Calculated properties

Compound  Symmetry  Case  Theory  Remark  Isotropic ²⁹Si hyperfine coupling a [MHz]  Axial ²⁹Si hyperfine coupling b (A∥ = a + 2b) [MHz]
4H-SiC  P6_3mc  complex of a Si monovacancy and a substitutional vanadium impurity at the Si site, 4H polytype, charge -2, spin 1/2, on the hexagonal site of Si and the quasi-cubic site of Si, about C1 symmetry, nucleus: Si with 4 C at 1.83 to 1.91 Å, 1.83 Å from the atom with the most spin, the lower in isotropic coupling's size of 2 such  PBEsol on HSE06 geometries  the ground state is unsure; the isotropic part lacks core polarization  18.0  0.22